DFT results

DFT-LDA run on magnesium mercury cadmium sulfide (MgHgCd3S5) (R3m) finished: electron effective mass m* = 0.08 m0